Calculated properties

PBEsol ΔSCF on r²SCAN+rVV10 geometries predicts that a surface Ir atom (bonded to O and 9 Ir, and to Sn of the adsorbate; 1.2 Å below the adsorbate-free surface's top heavy atom; one of 3 alike) beside reacted SnCl4 (split into ClSn (on Ir) and 3 × Cl (on Ir)) on Ir(111) slab with a p(2×2) array of O adatoms in threefold fcc positions (¼ monolayer) (adsorbate coverage of 0.98 per nm²) (remark: its lab check passed, but had no case like this; other products may be lower) has an Ir 4f7/2 core-level binding energy relative to E<sub>F</sub> (calibrated against one experimental peak) of 60.62 eV and an Ir 4f7/2 binding energy shift relative to the substrate peak of -0.18 eV.

HSE06 ΔSCF on r²SCAN+rVV10 geometries predicts that an Ir atom (in a molecule with no bond to the surface; bonded to 9 C) of intact adsorbed (1,5-cyclooctadiene)(ethylcyclopentadienyl)iridium on α-cristobalite SiO<sub>2</sub>(101) with 4.9 Q³ silanols/nm² (adsorbate coverage of 0.61 per nm²) (remark: its lab check passed, but had no case like this; its calibration, in a metal, may not carry over; less sure for a transition metal in a compound) has an E<sub>B</sub>(Ir 4f7/2) (adsorbate-free surface E<sub>vac</sub> = 0, calibrated to one experimental line) of 66.45 eV.